Computed values

1. Mn4Al11 (P-1), no spin: r2SCAN density 4.19 g/cm³, cohesive energy 3.66 eV/atom, states at Fermi level 0.427 per eV per atom
2. Sr8Hg8OS15 (P1, triclinic): HSEsol density 5.47 g/cm³
3. KCu2Se2 (I4/mmm, tetragonal): r2SCAN density 5.02 g/cm³, energy above competing phases -23 meV/atom, cohesive energy 3.39 eV/atom, states at Fermi level 0.52 per eV per atom
4. Zr4Rh2N (Fd-3m): r2SCAN density 8.16 g/cm³, cohesive energy 6.60 eV/atom, states at Fermi level 0.883 per eV per atom